Calculated properties

Crystal; Case; Functional; Remark; Adiabatic electron affinity (the anion is in loosely held pieces) [eV]
gaseous AlF2(OMe2); name: (dimethyl ether)difluoroaluminium; ωB97M-V//ωB97X-D3(BJ); not checked against measurements; 1.37